Computed values

the gas-phase dissociation TeCl(NEt2)⁻ → Te(NEt2)⁻ + Cl by ωB97M-V//ωB97X-D3(BJ) (remark: not checked against measurements) => energy change on dissociation at 0 K 2.57 eV
the gas-phase dissociation TiH(iPr)3⁺ (rearranged) → TiH(iPr)2 + iPr⁺ by ωB97M-V//ωB97X-D3(BJ) (remark: not checked against measurements) => energy change on dissociation at 0 K 3.92 eV
gas-phase dissociation Zr(NMe2)3(OSiH3)⁺ → Zr(NMe2)2(OSiH3)⁺ + NMe2 by ωB97M-V//ωB97X-D3(BJ) (remark: not checked against measurements) => energy change on dissociation at 0 K 2.30 eV